Simulation summary

Within PBE+D4, AuLi2AsTe4 [P-42m] (-2.4% biaxial strain in the (110) plane, other dimensions held) is found to have a calculated bandgap energy of 0.00 eV. Ca2LaCP [#99] (at 6 gigapascals) was studied in DFT (LDA), where its calculated bandgap energy equals 0.00 eV. Within PBE0@PBE, Mg3CdF8 [#65] (+3% [100] uniaxial strain) is found to have a calculated bandgap energy of 7.81 eV. calcite-type cobalt(II) carbonate was studied in DFT-HSE06, where its calculated bandgap energy equals 4.59 eV. Within DFT (LDA), RhCu3Al8 [C2] (-2.4% biaxial strain in the (001) plane) is found to have a calculated bandgap energy of 0.00 eV. Within DFT-HSE06, ScPb2AsO6 [#225] is found to have a calculated bandgap energy of 4.29 eV. Within DFT (LDA), ZrWO5 [#31] is found to have a calculated bandgap energy of 0.87 eV. Fe2CoPd2Ni [#38] was studied in DFT-PBEsol, where its calculated bandgap energy equals 0.00 eV. Within DFT-PBEsol, bismuth chromite [#99] (at 6 gigapascals) is found to have a calculated bandgap energy of 0.00 eV. As measured, BiCrO3 (C2/c) at ambient pressure has a band gap of 2.7 eV (approximate value). Within DFT-PBEsol, Sc3In2N5 [I4/mmm] (+1.5% biaxial strain in the (110) plane) is found to have a calculated bandgap energy of 0.26 eV. GeTiO3 [#38] was studied in HSE03, where its calculated bandgap energy equals 2.90 eV. Within DFT-PBE, TiNi4As2 [#136] (+1.5% [110] uniaxial strain) is found to have a calculated bandgap energy of 0.00 eV.